Calculated properties

TASK gives a missing O atom near the interface of noncrystalline Al$_{2}$O$_{3}$ with the β-Ga$_{2}$O$_{3}$(-201) surface (1.1 Å into the amorphous Al2O3 from interface 1) (remark: one site in one model; a metastable level in HSE06; a lower structure may be missing; the same calculation in HSE06 missed its lab check) an ε(+2/+1) − E$_{VBM}$(β-Ga$_{2}$O$_{3}$) of 3.33 eV.